Calculations on MoAg (Pmma) with TM yield an average volume per atom of 16.0 Å³/atom.